First-principles data

formula, space group, system, method, result
Cu5SbAs2Se8, "P1, No. 1", two solute atoms far from each other, r²SCAN, a 7.816 Å; cell length b 7.814 Å; c lattice constant 12.77 Å; shortest Sb···Sb pair distance d_min 5.874 Å
NbRb2Br2I4, "C2/m, No. 12", -, r²SCAN, a 10.43 Å; cell length b 11.78 Å; c lattice constant 7.769 Å; density ρ 4.367 g/cm^3; mean NN distance 2.918 Å; lattice parameter β (conventional cell) 132.1 °
BaPtGaSn2, I4mm, "Eu substituting for Ba, 1 in 5", PBEsol, a 4.730 Å; c lattice constant 10.84 Å; average distance from the dopant site to its 17 nearest neighbors 3.581 Å; change in average atomic volume -1.270 %
Zn3La2Mg, "P4/mmm, No. 123", -, r²SCAN, a 3.524 Å; c lattice constant 11.25 Å; density ρ 5.924 g/cm^3; mean NN distance 3.061 Å; average bond length from Mg to its 8 closest atoms 2.900 Å